## tetrataenite (FeNi), (110) slab, 5.2 Å film
DFT (r2SCAN) results
total magnetic moment per atom: 1.86 μB per atom

## Mg4 Ni1 O5 (C2/m, No. 12)
DFT (PBEsol) results
total magnetic moment per atom: 0.20 μB per atom

## UPb2 (Cmmm), (100) surface, 9.0 Å film
HLE17 results
remark: doubtful
total magnetic moment per atom: 0.03 μB per atom

## Ni3 Pd1 (R-3m, No. 166), (11-20) slab, 7.7 Å film
vdW-DF2 results
total magnetic moment per atom: 0.57 μB per atom

## I6 Na2 U1 (R-3, No. 148), 2D sheet, 1 layer
TASK results
total magnetic moment per atom: 0.22 μB per atom

## RbK2TiCl6 (R-3)
hybrid DFT (HSE06) results
total magnetic moment per atom: 0.10 μB per atom

## Ba2 Bi1 Fe1 O6 (Fm-3m, No. 225), (110) slab, 11.7 Å film
r²SCAN+rVV10 results
remark: not the ground state
total magnetic moment per atom: 0.30 μB per atom

## Pd2 Pu1 (Fd-3m, No. 227)
DFT (LDA) results
total magnetic moment per atom: 1.76 μB per atom

## Mn1 Pd1 Si2 Y1, thin film exposing the (100) face, about 8 Å thick
DFT (PBEsol) results
total magnetic moment per atom: 0.59 μB per atom

## Er1 O2 Rb1 (R-3m, No. 166)
hybrid DFT (HSE06) results
total magnetic moment per atom: 0.75 μB per atom

## Co1 Cu3 Ni1 (R3m, No. 160), (11-20) slab, 5.0 Å film
SOGGA results
total magnetic moment per atom: 0.43 μB per atom

## Gd1 Pd1 Sb1 (P6_3mc, No. 186), (10-10) slab, 11.8 Å film
DFT (PBEsol) results
total magnetic moment per atom: 2.34 μB per atom